## monoclinic Cl6NiRbZn (C2)
r2SCAN+U+rVV10 results
b-axis electron effective mass: 1.6 mₑ

## trigonal O6PtRhSr (P312)
r2SCAN results
electron mass m* in the basal (ab) plane: 11 mₑ

## Cs3RbK2H6 (C2/m)
r2SCAN+rVV10 results
effective mass of electrons at an angle of 18° to [10−1]: 0.72 mₑ
effective electron mass m*e (⊥ to that direction): 0.46 mₑ

## monoclinic Li3Np2RbS6 (C2/m)
r2SCAN+rVV10 results
b-axis electron effective mass: 4.8 mₑ
electron effective mass me* along the a direction: 16 mₑ